LDA on r²SCAN+rVV10 geometries predicts that a free-standing (101) film of 8 cation layers cut from polar orthorhombic (Pca21) ZrO2 (polar axis c, with 1 NH3 taken up on each face per 37 Å² cell) (remark: not checked against measurements; includes the effect of the field from its faces' net charge; the bare film is only metastable; it may have no barrier to the lower form; only metastable) has an adsorption energy per NH₃ relative to the bare film (negative if favorable) of -1.690 eV.
one-shot HSE06 on r²SCAN+rVV10 orbitals and geometries gives a substrate-free HfO₂ film with a thickness of 8 cation layers, cut parallel to the (011) plane of the polar Pca21 crystal (polar axis along c, 1 O replaced by NH on each surface per 37 Å² cell) (remark: not checked against measurements; includes the effect of the field from its faces' net charge; the bare film is only metastable; it may have no barrier to the lower form; only metastable) an energy of reaction of the bare film with NH₃ to release H₂O, per O replaced by NH (exothermic if negative) of 0.977 eV.
r²SCAN on r²SCAN+rVV10 geometries gives a freestanding Hf₀.₅Zr₀.₅O₂ membrane with (101) faces and 5 cation layers, derived from the tetragonal P42/nmc polymorph (hkl for a 3.6 × 3.6 × 5.2 Å cell, Hf/Zr planes alternating, 4 × (O → NH) per face per 45 Å²) (remark: not checked against measurements; the bare film is only metastable) an energy of reaction of the bare film with NH₃ to release H₂O, per O replaced by NH (exothermic if negative) of 1.077 eV.